Calculated properties

CsCl-type LiAg, (110) facet, 9.0-Å-thick slab | revPBE | vacuum work function: 3.38 eV